Calculated properties

MACE-MPA-0 (machine-learned potential) predicts that FeCoNi2 [P4/mmm] has a Hill shear modulus of 97.96 GPa, a Young's modulus (Voigt–Reuss–Hill average) of 252.4 GPa, an elastic tensor component C11 of 276.3 GPa, an elastic tensor component C12 of 173.0 GPa, an elastic tensor component C13 of 147.0 GPa and an elastic tensor component C33 of 302.9 GPa.